First-principles data

* Nb2 O9 V4 [P-3c1, No. 165]: r2SCAN+U atomic volume 11 Å3/atom
* bismuthinite (Bi2S3), carriers: electrons: HSE06 hybrid DFT HSE06 conduction-band effective mass in the light-mass direction 0.56 m0, HSE06 electron effective mass along the heaviest direction 1.02 m0, HSE06 electron DOS mass 0.95 m0, assured DOS mass md* for electrons from HSE06 0.95 m0, HSE06 conduction-band complexity factor 1.7, assured electron complexity factor (HSE06) 1.7
* O2 Se1 [P2_1, No. 4]: r2SCAN+rVV10 calculated electronic band gap 3.4 eV
* MgTi(BO3)2 [R-3], temperature: 300: r2SCAN+U r2SCAN+U Boltzmann-transport lattice thermal conductivity κl along the highest-κ direction at 300 K 15.36 W/m·K, directionally averaged isotopically pure lattice thermal conductivity κ_lat at 300 K from the Boltzmann transport equation with r²SCAN+U 14.01 W/m·K, four-phonon scattering fraction for heat-carrying modes at 300 K from the Boltzmann transport equation with r2SCAN+U 4.6 %, mean free path at which the normalized cumulative κph reaches 0.5 at 300 K in r²SCAN+U BTE calculations 25.5 nm, a-axis lattice thermal conductivity κ_lat at 300 K (r2SCAN+U, phonon BTE) 15.36 W/m·K, b-axis κL at 300 K from the phonon BTE with r2SCAN+U 15.36 W/m·K
* Be18Al3CrO24 [P-31m]: r2SCAN+U, with HSE06's ε∞ static k value 8
* BaSnO3 [Pm-3m], temperature: 300: Boltzmann equation in PET-MAD, on a structure that the potential relaxed and DFT didn't proportion of lattice thermal conductivity due to interband phonon tunnelling at 300 K (Boltzmann transport, machine-learned interatomic potential) 3.19 %, fractional four-phonon scattering rate Γ4/Γ_tot of heat-carrying phonons at 300 K from the Boltzmann transport equation (BTE) using an ML interatomic potential 9.9 %, phonon mean free path at 50% cumulative lattice thermal conductivity at 300 K (BTE, machine-learning potential) 12.5 nm, lattice thermal conductivity along the a axis at 300 K from the Boltzmann transport equation with a machine learning interatomic potential 8.98 W/m·K, lattice contribution to the thermal conductivity along b at 300 K (Boltzmann transport, ML interatomic potential) 8.98 W/m·K, c-axis lattice thermal conductivity at 300 K from the Boltzmann transport equation with a machine-learned potential 8.98 W/m·K; vs measured: thermal conductivity 9.7 W/(m K) (cubic, ceramic, 298 K)
* Lu2 S4 Zn1 [P6_3mc, No. 186]: r2SCAN meta-GGA shear modulus G 35 GPa, modulus of elasticity in tension 91 GPa
* O18 Sn5 Ti4(10-10) [P321, No. 150]: r2SCAN meta-GGA surface formation energy 1.3 J/m2
* Ge3 Y1(101) [Cmcm, No. 63]: DFT-LDA E_vac − EF 4.0 eV
* Al2 Co1 Nb5 [I4/mcm, No. 140]: DFT (PBEsol) net magnetization 0.0 μB/atom
* Co2 Hf2 Sb1 Sn1 [P321, No. 150]: r2SCAN meta-GGA site magnetic moment (max.) 0.90 μB, saturation magnetic polarisation Js 0.00 T, magnitude of the spin polarisation P at the Fermi energy 0.00 %, energetic preference for ferromagnetism over the lowest-lying alternative ordering -27 meV per magnetic atom
* Cu3 Dy2 Ni1 Si4 [P-4m2, No. 115]: r2SCAN meta-GGA r2SCAN resistivity of a square wire of width 8 nm at 300 K 23.1 μΩ·cm
* B2 Mn1 O6 Zr1 [R-3, No. 148]: r2SCAN+U atomic volume 10 Å3/atom
* Bi2 Cs4 Mg1 [Pbca, No. 61]: r2SCAN meta-GGA mass per unit volume 4.30 g cm⁻³, signed distance to the hull of all other phases (positive above) 52 meV/atom, cohesive energy per atom 1.79 eV atom⁻¹
* C19H52Br [Pmm2, No. 25]: r2SCAN+rVV10 net magnetization 0.0 μB/atom
* Ga1 Si7 Te12 Tl1 [P1, No. 1]: HSE06 hybrid DFT calculated minimum vertical gap between the valence and conduction bands 2.37 eV, calculated SOC-corrected band gap 2.18 eV, mass per unit volume 3.41 g cm⁻³, signed distance to the hull of all other phases (positive above) 32 meV/atom
* Al2 As2 Mg1 Se1 [Pmn2_1, No. 31]: r2SCAN+rVV10 atomic volume 24 Å3/atom
* Ti4Ta11 [C2/m]: DFT (PBEsol) shear modulus G 51 GPa, modulus of elasticity in tension 141 GPa
* Nb3 O20 V5 [P4, No. 75]: r2SCAN meta-GGA electronic part of the relative permittivity (εel) 5.19, lowest zone-centre optical mode frequency 63 cm⁻¹, maximum zone-center phonon frequency with LO-TO splitting 1040 cm⁻¹, maximum principal value of the vanadium Born effective charge tensor 8.85 e, highest principal index of refraction 2.39
* B2 O3(110) [Imm2, No. 44]: r2SCAN meta-GGA surface formation energy 0.6 J/m2; vs measured: B2 O3 (phase not stated): mean surface energy 0.096 J/m² (solid)
* F6 Pt1 Zn1 [R-3, No. 148], temperature: 300: Boltzmann equation in PET-OMat, on a structure that the potential relaxed and DFT didn't proportion of lattice thermal conductivity due to interband phonon tunnelling at 300 K (Boltzmann transport, machine-learned interatomic potential) 4.84 %, fractional four-phonon scattering rate Γ4/Γ_tot of heat-carrying phonons at 300 K from the Boltzmann transport equation (BTE) using an ML interatomic potential 9.5 %, phonon mean free path at 50% cumulative lattice thermal conductivity at 300 K (BTE, machine-learning potential) 23.5 nm, lattice thermal conductivity along the a axis at 300 K from the Boltzmann transport equation with a machine learning interatomic potential 4.87 W/m·K, lattice contribution to the thermal conductivity along b at 300 K (Boltzmann transport, ML interatomic potential) 4.87 W/m·K, c-axis lattice thermal conductivity at 300 K from the Boltzmann transport equation with a machine-learned potential 6.85 W/m·K
* B1 Be1 N1 O1 [R3m, No. 160], temperature: 300, grain: 20: HSE06 hybrid DFT BTE-calculated κ_latt in the direction of easiest heat flow at 300 K (DFT-HSE06) 534.35 W/m·K, orientation-averaged phonon thermal conductivity at 300 K excluding phonon-isotope scattering (BTE with the HSE06 hybrid functional) 541.99 W/m·K, Γ_4ph/Γ_total of heat-carrying modes (300 K, BTE, HSE06) 2.8 %, phonon mean-free-path at a normalised accumulated thermal conductivity of 0.5 at 300 K (Peierls–Boltzmann equation, HSE06) 159.8 nm, κL along a at 300 K (HSE06, BTE) 534.35 W/m·K, lattice thermal conductivity κb at 300 K from HSE06 BTE calculations 534.35 W/m·K
* Al4 Mn1 Ni1 [P1, No. 1]: r2SCAN meta-GGA atomic volume 14 Å3/atom
* Al1 Ga3 O6 [Cm, No. 8]: r2SCAN meta-GGA net magnetization 0.0 μB/atom